First-principles data

[DFT-LDA] La-Sc compound La4Sc (I4/mmm), (101) slab, 10.7 Å thick film: DOS within ~0.2 eV of E_F = 1.676 states/eV per atom
[WC] Y-Ag-Ga compound Y8Ag2Ga, slab model of the (100) surface, with a thickness of about 8 Å, orientation given in the ordered crystal's own axes: DOS within ~0.2 eV of E_F = 1.278 states/eV per atom
[SG4] Ca2C2At (C2/c): DOS within ~0.2 eV of E_F = 0.494 states/eV per atom
[r2SCAN meta-GGA] Sc-Rh-Pd compound Sc2RhPd (P4/mmm), (110) slab, 6.8 Å thick film (remark: doubtful): DOS within ~0.2 eV of E_F = 0.538 states/eV per atom
[r2SCAN+rVV10] NbWS3Se (Pm), 2D sheet, 2 monolayers: DOS within ~0.2 eV of E_F = 0.403 states/eV per atom
[optB88-vdW] Hf-Ta-Au compound HfTaAu (P4/nmm): DOS within ~0.2 eV of E_F = 0.808 states/eV per atom
[GGA-PBEsol] Ta-W compound TaW5 (C2/m): DOS within ~0.2 eV of E_F = 0.380 states/eV per atom, G_VRH = 144.1 GPa, Young's modulus (Voigt–Reuss–Hill average) = 373.3 GPa, Poisson's ratio (Hill) = 0.296, longitudinal wave velocity of the polycrystalline aggregate = 5.100 km s⁻¹, speed of sound (shear waves, polycrystal) = 2.747 km s⁻¹
[r2SCAN meta-GGA] Y-Zn-Ga compound YZnGa3 (I4mm), (100) slab, 12.5 Å thick film: DOS within ~0.2 eV of E_F = 0.253 states/eV per atom
[r2SCAN+rVV10] Ta-Ni-Ga compound TaNi4Ga (C2/m), (010) slab, 7.8 Å thick film: DOS within ~0.2 eV of E_F = 0.740 states/eV per atom
[GGA-PBEsol] Zr-Pt-Cu compound Zr4PtCu, slab model of the (100) surface, ≈10-Å-thick layer: DOS within ~0.2 eV of E_F = 1.145 states/eV per atom
[optPBE-vdW] La-Ru-Sn compound LaRuSn3 (I4mm), (100) slab, 4.7 Å thick film (remark: doubtful): DOS within ~0.2 eV of E_F = 0.619 states/eV per atom
[GGA-PBEsol] plutonium oxychloride (P4/nmm), (100) slab, 5.9 Å thick film (remark: doubtful): DOS within ~0.2 eV of E_F = 1.937 states/eV per atom, spin polarization ratio near the Fermi energy = 100 %
[r2SCAN+SOC] titanium copper telluride (Ti6CuTe2) (P-62m): DOS within ~0.2 eV of E_F = 0.591 states/eV per atom
[GGA-PBEsol] Ta-W compound Ta3W (R-3m): DOS within ~0.2 eV of E_F = 1.032 states/eV per atom, Fermi velocity averaged over the Fermi surface = 5.847 10⁵ m/s
[DFT-LDA] Hf-Nb-Ga compound Hf2NbGa, slab model of the (110) surface, ~7 Å thick, outermost Ga replaced by Al: DOS within ~0.2 eV of E_F = 1.063 states/eV per atom
[HSE12s] V-Ir compound VIr3 (Pm-3m), (311) slab, 3.4 Å thick film: DOS within ~0.2 eV of E_F = 0.706 states/eV per atom
[GGA-PBEsol] Sr-Ca-Au-Sn compound SrCaAu2Sn2 (P-3m1), (11-20) slab, 4.8 Å thick film: DOS within ~0.2 eV of E_F = 0.474 states/eV per atom
[WC] MgLa3Al2 (P4/mmm): DOS within ~0.2 eV of E_F = 0.846 states/eV per atom
[DFT-LDA] Cr-Ir-Rh compound CrIr2Rh (I4/mmm): DOS within ~0.2 eV of E_F = 1.065 states/eV per atom, Fermi velocity averaged over the Fermi surface = 4.189 10⁵ m/s, spin polarization ratio near the Fermi energy = 15.42 %, largest local spin magnetic moment μ_spin = 0.882 μ_B
[optPBE-vdW] Ti-Mo-Fe compound Ti2MoFe (P4/mmm): DOS within ~0.2 eV of E_F = 0.790 states/eV per atom, Fermi velocity averaged over the Fermi surface = 4.460 10⁵ m/s
[r2SCAN meta-GGA] vanadium niobium oxide (VNbO4) (Cmm2): DOS within ~0.2 eV of E_F = 0.401 states/eV per atom, spin polarization ratio near the Fermi energy = 82.61 %, largest local spin magnetic moment μ_spin = 1.623 μ_B
[GGA-PBEsol] Fe-Pd compound Fe3Pd5 (P4/mmm), (110) slab, 3.8 Å thick film: DOS within ~0.2 eV of E_F = 0.989 states/eV per atom, spin polarization ratio near the Fermi energy = -65.75 %, largest local spin magnetic moment μ_spin = 3.229 μ_B
[SG4] Ca-Pt-Cu-Ga compound CaPtCuGa2 (P4/nmm): DOS within ~0.2 eV of E_F = 0.408 states/eV per atom
[rVV10] CoTeI (Pmmn), sheet, 3 layers: DOS within ~0.2 eV of E_F = 0.503 states/eV per atom
[v2-sregTM] NbW3S8 (Pm), sheet, 2 layers: DOS within ~0.2 eV of E_F = 0.291 states/eV per atom
[r2SCAN+SOC] Sr-Au-Al compound Sr2Au3Al6 (P-62m), (10-10) slab, 20.6 Å thick film: DOS within ~0.2 eV of E_F = 0.440 states/eV per atom
[rMS-RPBEl] Sc5Se4S (I4/m), (100) slab, 8.5 Å thick film: DOS within ~0.2 eV of E_F = 0.617 states/eV per atom
[rev-vdW-DF2] rhodium metal (R-3m), (0001) slab, 19.6 Å thick film: DOS within ~0.2 eV of E_F = 1.614 states/eV per atom
[GGA-PBEsol] titanium tungsten boride (Ti2WB2), slab model of the (100) surface, slab thickness of about 9 Å, indexed in the ordered cell, Ti atoms nearest the surface replaced with Zr: DOS within ~0.2 eV of E_F = 0.626 states/eV per atom
[r2SCAN+rVV10] Sc-Ni-Ga compound ScNi3Ga2 (P63/mmc), (10-10) slab, 7.0 Å thick film: DOS within ~0.2 eV of E_F = 0.757 states/eV per atom
[r2SCAN+rVV10] Sc-Co-Au compound Sc4Co2Au (R-3m), (0001) slab, 7.1 Å thick film: DOS within ~0.2 eV of E_F = 0.766 states/eV per atom
[r2SCAN+SOC] Ti-Pt-Ag-Al compound Ti2PtAgAl2 (P-6m2): DOS within ~0.2 eV of E_F = 0.770 states/eV per atom